Computed values

Task: estimate the PBEsol result for the band of the rock of CH2 bonded to C and N (mixed with the rock of CH3 bonded to C; rock of CH3 bonded to N; the higher in wavenumber of 2 such; one mode per cell) at the reacting site before the step O-H* + (O)2Hf(NEtMe)2* → (O)3Hf(NEtMe)* + HNEtMe (earlier: Hf(NEtMe)4 binds at O-H and loses NEtMe as HNEtMe, then the grafted group loses NEtMe as HNEtMe to another O-H) on a-SiO₂ with 4.1 surface OH sites per nm² (computational cell 1.5 nm² in area) (remark: not checked against measurements; one small patch, and a learned potential made the glass).
Answer: IIR per cell (E ⊥ surface) 0.1 km/mol